Task: estimate the r2SCAN+rVV10 result for plutonium tribromide (PuBr3) (space group C2/m).
Answer: effective mass of electrons in the layer plane 7.0 m₀, electron DOS mass mde 7.7 m₀, NC (300 K) 5.3e+20 cm⁻³, gap to the next-higher conduction band in the same spin channel 0.00 eV, energy of the opposite-spin conduction band minimum above the CBM 1.72 eV and effective mass (holes) 8.1 m₀

Q: What does r2SCAN+rVV10 shifted to the HSE06 gap give for Nd2H2I3Br (space group P3m1)?
A: The ordinary-ray index of refraction at a wavelength of 589 nm is 2.37 and the index of refraction along c at a wavelength of 589 nm is 2.31.

Task: estimate the DFT-r2SCAN result for Ti6C5 (space group C2/m).
Answer: reflectance at 450 nm 45 %, reflectance at 550 nm 48 %, reflectance at 633 nm 47 % and reflectance at 650 nm 47 %

Q: What does r2SCAN+U give for BaBr6RbU (space group P-31c)?
A: The formation energy from the elements is -2.07 eV atom⁻¹.

Task: estimate the DFT-r2SCAN result for CuInS8V4 (space group I-4m2).
Answer: compression modulus 93 GPa

Q: What does DFT-r2SCAN give for AlGa3Sr (space group I4mm)?
A: The maximum ρλ over the transport axes is 51.5 ×10⁻¹⁶ Ω m².

Task: estimate the r2SCAN+rVV10 shifted to the HSE06 gap result for C12H12Br2CuN2O3 (space group P-1).
Answer: refractive index n (λ → ∞) 1.79, electronic contribution to the dielectric constant 3.20, 589 nm refractive index 1.82, Δn (long-wavelength limit) 0.392, birefringence at 589 nm 0.427 and Abbe number 32

Task: estimate the r2SCAN+U result for RhTiF6 (space group P-1).
Answer: effective mass of electrons 1.70 m₀

Task: estimate the DFT-r2SCAN result for CuGa2Hf6 (space group P-62m).
Answer: volume 19.4 Å^3/atom

Task: estimate the DFT-r2SCAN result for AlIn2Mg3 (space group Cmmm).
Answer: width of the energy range where the principal components of Re ε differ in sign 0.00 eV and ⟨ε2^inter⟩ (800–2500 nm) 20

Task: estimate the DFT-r2SCAN result for YScRh4 (space group F-43m).
Answer: calculated band gap 0.00 eV

Task: estimate the r2SCAN+rVV10 result for AgBr5Na2Sn (space group Cmc21).
Answer: 4d orbital population per Ag atom (occupied states) 9.9, centroid of the occupied Ag 4d PDOS (E_VBM = 0) -2.60 eV, 5s orbital population per Sn atom (occupied states) 2.0, centroid of the occupied Sn 5s PDOS (E_VBM = 0) -5.12 eV, 5p orbital population per Sn atom (occupied states) 1.5 and 4p orbital population per Br atom (occupied states) 5.5

Task: estimate the DFT-r2SCAN result for Au2Ga2LaSc (space group P-3m1).
Answer: volume-normalized absorption cross section of a small nanosphere in water (400–700 nm) 18 μm²/μm³ and volume-normalized absorption cross section of a small nanosphere in water (700–1350 nm) 5.8 μm²/μm³

Q: What does r2SCAN+rVV10 give for 119Sn Mössbauer spectroscopy of I2Sn2Te (space group R-3m)?
A: The Sn isomer shift δ (vs. CaSnO3 or SnO2) is 3.82 mm/s, the quadrupole splitting ΔEQ of Sn is -0.06 mm/s, the principal EFG component Vzz at the Sn site is 0.71 ×10²¹ V/m² and the EFG asymmetry parameter η at the Sn site is 0.00.

Task: estimate the r2SCAN shifted to the HSE06 gap result for F8GaKSn2 (space group P-1).
Answer: refractive index n (λ → ∞) 1.61, electronic contribution to the dielectric constant 2.58, 589 nm refractive index 1.63, Δn (long-wavelength limit) 0.029, birefringence at 589 nm 0.034 and Abbe number 30

Task: estimate the DFT-r2SCAN result for Cs3Na2HgF9 (space group P-3m1).
Answer: D(EF) with spin-orbit interaction 0.59 per eV per atom